Simulation summary

formula  symmetry  case  functional  remark  result
trigonal ZnAu2SiH8  No. 156  -  DFT-LDA  doubtful  average DOS within approximately ±0.4 eV of the Fermi level 0.137 states/eV per atom
ScB2N3  P-3m1  on the lattice of AlB2N3  DFT-LDA  doubtful  average DOS within approximately ±0.4 eV of the Fermi level 0.305 states/eV per atom
hexagonal AgZr5Sb3  No. 193  uniaxial [11-20] strain of +1.6%, laterally clamped  DFT (PBE)  -  average DOS within approximately ±0.4 eV of the Fermi level 0.672 states/eV per atom; strain energy 3.399 meV per atom; uniaxial stress (tension positive) 3.112 GPa
tetragonal Ti11MgSi8  No. 83  under biaxial strain of +0.8% in the (001) plane  WC  -  average DOS within approximately ±0.4 eV of the Fermi level 0.748 states/eV per atom
ZrWO2  P-6  -  DFT (PBE)  -  average DOS within approximately ±0.4 eV of the Fermi level 0.580 states/eV per atom
orthorhombic VMoW2S8  No. 25  under biaxial strain of -0.75% in the (010) plane  r2SCAN meta-GGA  -  average DOS within approximately ±0.4 eV of the Fermi level 0.224 states/eV per atom
rhombohedral Si7C4Ge3  No. 160  -  rSCAN  -  average DOS within approximately ±0.4 eV of the Fermi level 0.223 states/eV per atom
orthorhombic VWO4  No. 65  alternating spin-up and spin-down (110) planes  DFT (PBE)  -  average DOS within approximately ±0.4 eV of the Fermi level 0.472 states/eV per atom; maximum atom-resolved spin moment 1.614 μ_B; energy relative to the solution obtained from ferromagnetic initial spins -26.03 meV per V atom
orthorhombic AgNi4Pt2Fe5  No. 25  [010]–[001] shear strain: +1.5%  vdW-DF2  -  average DOS within approximately ±0.4 eV of the Fermi level 0.775 states/eV per atom; spin polarisation in the vicinity of the Fermi level -54.14 %; maximum atom-resolved spin moment 2.851 μ_B
cubic Co7Hf4Ge6  No. 229  -  PW91  -  average DOS within approximately ±0.4 eV of the Fermi level 0.481 states/eV per atom
trigonal Nb4TaZrN6  No. 156  at p = 5 GPa  DFT-LDA  -  average DOS within approximately ±0.4 eV of the Fermi level 0.440 states/eV per atom
orthorhombic TiZr2HfN4  No. 22  -  BLYP  -  average DOS within approximately ±0.4 eV of the Fermi level 0.411 states/eV per atom; ΔE relative to the I4/mmm configuration -2.916 meV per atom